First-principles data

HISS predicts that Al on Si's site with added H near the interface of nitrided SiO2 on the polar faces of 4H-SiC (5.8 Å deep on the 4H-SiC side of interface 1, nitrided SiO2/Si-face 4H-SiC(0001)) (remark: one site in one model; the same calculation in HSE06 missed its lab check) has a transition level above valence band of 4H-SiC (+1/0) of 0.29 eV and a transition level above valence band of 4H-SiC (0/-2) of 3.08 eV.